{"formula": "La4SnSbSe2", "sg": "P2/m", "case": "neutral vacancy on the La sublattice (next to 1 Sb, 3 Se and 2 Sn), cell size N_atoms = 32", "xc": "HSEsol", "N(E) within ~0.4 eV of EF [states/eV per atom]": 0.274}
{"formula": "NiSnSb2", "sg": "P3m1", "xc": "r2SCAN meta-GGA", "remark": "doubtful: it includes the strain energy of another functional's geometry", "E_f [eV/atom]": 0.1}
{"formula": "MgY3Pd4", "sg": "P4/mmm", "case": "neutral B interstitial, 32-atom cell, from the pure elements", "xc": "r2SCAN+SOC", "remark": "doubtful: it includes the strain energy of another functional's geometry", "E_f [eV]": 1.2}
{"formula": "Ti8C3N4", "sg": "C2/m", "xc": "HSE06 hybrid DFT", "N(E) within ~0.4 eV of EF [states/eV per atom]": 0.230}
{"formula": "Sc4C2SSe", "sg": "P-6m2", "case": "P substituting for C, 1 in 8", "xc": "N12", "remark": "doubtful: it includes the strain energy of another functional's geometry", "substitution energy E_sub [eV]": -1.7}
{"formula": "MgZr3N", "sg": "Cmcm", "xc": "r2SCAN+D3(BJ)-ATM", "N(E) within ~0.4 eV of EF [states/eV per atom]": 0.600}
{"formula": "Sc2S2Te", "sg": "Immm", "xc": "MACE-MPA-0 (machine-learned potential)", "remark": "without LO-TO splitting", "highest Γ-point phonon frequency [cm⁻¹]": 275}
{"formula": "LaZn4 (1 1 0)", "sg": "Cmcm", "case": "21.3 Å thick film", "xc": "HSE06 hybrid DFT", "remark": "doubtful", "N(E) within ~0.2 eV of EF [states/eV per atom]": 0.462}
{"formula": "Ba3LaRuZnO8", "sg": "Amm2", "xc": "DFT (PBEsol)", "mean atomic volume [Å^3/atom]": 15}
{"formula": "HgMnF6", "sg": "R-3", "xc": "r2SCAN+rVV10", "largest single-site spin moment (m_max) [Bohr magnetons]": 2.569}
{"formula": "CsRbOsO4", "sg": "I-4", "xc": "DFT-LDA", "remark": "doubtful: it includes the strain energy of another functional's geometry", "E_f [eV/atom]": -1.5}
{"formula": "LaPdGa", "sg": "P-62m", "case": "(10-10) surface, 6.2 Å film", "xc": "DFT (PBEsol)", "WF [eV]": 2.5}
{"formula": "L12 Pt3Ag", "case": "Zn substituting for Pt, on 1 of 24 sublattice sites", "xc": "HSE06 hybrid DFT", "N(E) within ~0.4 eV of EF [states/eV per atom]": 0.535}
{"formula": "Zr2Rh2In (1 0 0)", "sg": "P4/mbm", "case": "3.7 Å thick film", "xc": "MGGAC", "WF [eV]": 3.7}
{"formula": "distrontium cerate (0 1 0)", "sg": "Pbam", "case": "15.4 Å thick film", "xc": "DFT (PBEsol)", "surface energy γ [J/m^2]": 0.9}
{"formula": "Hf2TiPd2Ni2Sb4", "sg": "P1", "xc": "r2SCAN+rVV10", "N(E) within ~0.4 eV of EF [states/eV per atom]": 0.356}
{"formula": "BaRh2Sb (10-10)", "sg": "R-3m", "case": "6.5 Å thick film", "xc": "DFT (PBEsol)", "remark": "doubtful", "N(E) within ~0.2 eV of EF [states/eV per atom]": 1.004}
{"formula": "Ti2TaMo3", "sg": "P3m1", "xc": "r2SCAN meta-GGA", "E_f [eV/atom]": -0.1}
{"formula": "CaLaNiCu (1 1 0)", "sg": "Amm2", "case": "4.3 Å thick film", "xc": "DFT-LDA", "remark": "doubtful: it includes the strain energy of another functional's geometry", "surface energy γ [J/m^2]": 1.0}
{"formula": "YHfNi (1 0 1)", "sg": "P4/nmm", "case": "14.6 Å thick film", "xc": "r2SCAN meta-GGA", "WF [eV]": 2.8}
{"formula": "Nb2MoAl9", "sg": "C2/m", "xc": "PBEsol+DMFT", "largest persistent d-electron local moment in the paramagnet [Bohr magnetons]": 0.400, "largest instantaneous d-shell moment m_inst [Bohr magnetons]": 1.745}
{"formula": "Ba3Al2GeSi", "sg": "Imm2", "xc": "DFT (PBEsol)", "bulk modulus B [GPa]": 36}
{"formula": "A15 niobium-germanium", "sg": "Pm-3n", "case": "Mg substituting for Nb, 4.17% Mg doping", "xc": "r2SCAN+D3(BJ)", "N(E) within ~0.4 eV of EF [states/eV per atom]": 0.853}
{"formula": "ZrIrPdAl (1 1 0)", "sg": "F-43m", "case": "6.7 Å thick film", "xc": "DFT-LDA", "N(E) within ~0.2 eV of EF [states/eV per atom]": 0.589}